La2Rh4GaSn3 (C222, #21), As(Sn) (4-fold site), 1/9 substitution | optB88-vdW | DOS within ~0.4 eV of E_F: 0.683 states/eV per atom
Hf7C3 (R-3m, #166) | r2SCAN meta-GGA | DOS within ~0.4 eV of E_F: 0.536 states/eV per atom